BaAg2Si2 [I4/mmm], +1% biaxial strain in the (110) plane
functional: HSE06
density of states within about 0.2 eV of the Fermi level: 0.314 states/eV per atom
energy relative to the unstrained cell: 1.899 meV/atom
mean in-plane stress, positive in tension: 1.285 GPa

CaZnSi [C2/m]
functional: optB88-vdW
density of states within about 0.2 eV of the Fermi level: 0.285 states/eV per atom

YHf2N3 [P-3m1], +1% uniaxial strain along [0001]
functional: r²SCAN
density of states within about 0.2 eV of the Fermi level: 0.242 states/eV per atom
energy relative to the unstrained cell: 1.444 meV/atom
uniaxial stress, positive in tension: 3.737 GPa

Ti3NiPd2Ge3 [Amm2], +4.5% uniaxial strain along [100]
functional: mBEEF
density of states within about 0.2 eV of the Fermi level: 0.557 states/eV per atom
energy relative to the unstrained cell: 14.98 meV/atom
uniaxial stress, positive in tension: 7.072 GPa